Ni3Co4Ru (space group Pmm2) / GGA-PBEsol / density of states within about 0.2 eV of the Fermi level: 1.253 states/eV per atom / spin polarisation near the Fermi level: -33.79 % / shear modulus (Hill average): 128.2 GPa / Young's modulus (Hill average): 327.5 GPa / largest spin moment on one atom: 1.743 μB / Poisson's ratio (Hill average): 0.277